| crystal | space group | system | theory | result | expt. |
|---|---|---|---|---|---|
| BiGaSe3 | P-1, triclinic | neutral Se vacancy defect (Vac(Se)) (next to 3 Bi), 30-atom cell | HSE12s | calculated largest energy gap near the Fermi level 0.810 eV; calculated gap between the highest occupied and lowest unoccupied levels 0.810 eV | - |
| CaRh6As4 | P-6m2, hexagonal | substitutional Si impurity at the As site (Si(As)) (9-fold site), 1 in 12 | GGA-PBEsol | density of states N(E) averaged over approximately EF ± 0.4 eV 0.456 states/eV per atom | - |
| vanadium(IV) oxide (101) | I4/m, tetragonal | 8.1 Å film | GGA-PBEsol | work function 5.40 eV | VO2 (P21/c): work function 4.81 eV |
| Rb2Pt3S4 | Fmmm, orthorhombic | substitutional Bi impurity at the S site (Bi(S)), 1 in 16 | SCAN+rVV10 | net spin magnetisation per cell 0.999 μ_B; largest local spin magnetic moment μ_spin 0.171 μ_B | - |